| Formula | Space group | Case | Functional | Remark | Result | experiment |
|---|---|---|---|---|---|---|
| ZrTi3O8 | P3m1 | - | DFT-PBE | - | lattice parameter a 6.054 Å; cell parameter along the c axis 9.923 Å; mass density 1.913 g/cm^3; nearest-neighbor distance averaged over all atoms 1.828 Å | - |
| AlCu₄In₃O₈ | C2/m | +0.75% biaxial strain in the (001) plane | DFT-PBEsol | - | m_e* 0.50 m_e | - |
| Rb2ZrWCl6 | P-3m1 | - | DFT-PBEsol | - | m_e* 0.09 m_e | - |
| antifluorite Na2S | Fm-3m | - | GW (G0W0@PBE) | - | calculated minimum direct band gap 4.085 eV | - |
| NiO | - | sheet, on the lattice of CuO | DFT-HSE06 | - | largest atomic spin magnetic moment 0.926 μB | - |
| Hf3ZrN4 | Pm-3m | - | SevenNet-l3i5 (machine-learned potential) | - | longitudinal wave speed c_L in a polycrystal 5.902 km/s; v_t (polycrystal) 3.160 km/s; Debye temperature (elastic) 461.4 K | - |
| GeSSe | P3m1 | - | rev-vdW-DF2 | - | enthalpy of formation -0.21 eV/atom | - |
| rock salt NTh | Fm-3m | - | MS2 | - | calculated band-gap energy 0.00 eV | - |
| O₆Pb₂SnZr | P4/mmm | - | DFT-PBE | - | average volume per atom 14.5 Å3/atom | - |
| Co₂In₅Zr₄ | P2/m | -1.5% biaxial strain in the (001) plane | DFT-PBEsol | - | average volume per atom 19.3 Å3/atom | - |
| AlGaInN₃ | Cm | - | DFT-PBE | - | calculated minimum direct band gap 1.244 eV | - |
| CsSrI3 | Cm | - | HSE06@PBE | - | calculated band-gap energy 4.64 eV | - |
| antifluorite K₂Se | - | - | HSE06@PBE | - | calculated band-gap energy 3.02 eV | - |
| SiO2 | I41/amd | - | PBE+D3(BJ) | doubtful: it includes the strain energy of another functional's geometry | enthalpy of formation -2.67 eV/atom | SiO2 (phase not stated): formation enthalpy = -910 kJ/mol (298 K) |
| Cl₃CsPb | Amm2 | - | DFT-PBE | - | mass density 4.040 g/cm^3; nearest-neighbor distance averaged over all atoms 3.035 Å; lattice parameter a 5.792 Å; cell length b 11.26 Å; cell parameter along the c axis 11.26 Å; shortest interatomic distance involving Pb 2.890 Å | Cl3CsPb (cubic perovskite, Pm-3m): density = 4.168 g/cm³ (323 K, X-ray density) |
| B₂Cr₃Ge | P6₃/mmc | - | DFT-PBE | - | lattice parameter a 2.962 Å; cell parameter along the c axis 16.84 Å | - |